Computed values

ωB97X-D3(BJ) run on transition state of the gas-phase ligand exchange Ir(MeCp)(chd) + AlH3 → IrH(chd) + AlH2(MeCp), singlet path, step 1 of 2; chd: 1,3-cyclohexadiene finished: Ir-C distance (bond that the reaction breaks) = 2.17 Å, Ir-C Mayer bond order (bond that the reaction breaks) = 1.52, Al-H distance (bond that the reaction breaks) = 1.62 Å, Al-H Mayer bond order (bond that the reaction breaks) = 0.80, Ir-H distance (bond that the reaction forms) = 2.36 Å, Ir-H Mayer bond order (bond that the reaction forms) = 0.12
RPBE//r2SCAN+rVV10 run on bare HfO2(001) (monoclinic, rearranged, 5.7 HCl adsorbed per nm²), removal of one surface atom as H2O(g), lateral cell area of 1.05 nm² (remark: not checked against measurements; a rebuilt layer, which a real surface needn't reach; an upper bound) finished: removal energy (at the easiest site found, with any ligands taken from the surface) = 0.67 eV
ωB97M-V/SMD//B3LYP-D4 run on the aqueous cleavage of the Si-H bond of Si(SiH3)(NH2)(OH)-H (a cluster model of silicon with nitrogen) by water, 3 further explicit waters, in pure water, associative path (remark: this method missed its lab check; probably overstates the barrier, as another protonated group would leave first) finished: gas-phase electronic part of the Gibbs energy barrier at 25 °C = 137.1 kJ/mol, continuum solvation part of the Gibbs energy barrier at 25 °C = -42.8 kJ/mol, zero-point part of the Gibbs energy barrier at 25 °C = -12.0 kJ/mol, thermal enthalpy part of the Gibbs energy barrier at 25 °C = -3.5 kJ/mol, entropic (-TΔS) part of the Gibbs energy barrier at 25 °C = 7.8 kJ/mol
PBEsol on HSE06 geometries run on orthorhombic Hf0.5Zr0.5O2(100) on amorphous Al2O3, mean line of the regular O atoms inside the orthorhombic Hf0.5Zr0.5O2 in a stack (remark: one small model of the interface; the alloy is an ordered stand-in) finished: standard deviation over atoms of the initial-state O 1s shift = 0.18 eV